Compound	Space group	System	Method	Calculated E_gap [eV]
ScCo3Ge2	P63/mmc	no spin	r²SCAN	0.00
Ti₄AlN₂	Cmcm, No. 63	-	r²SCAN	0.00
HfTi₂N₄	Cmcm, No. 63	-	HSE06 with spin-orbit coupling	0.00
ordered MgTe₀.₈S₀.₂	I4̄m2, No. 119	-	DD-RSH-CAM with spin-orbit coupling	3.46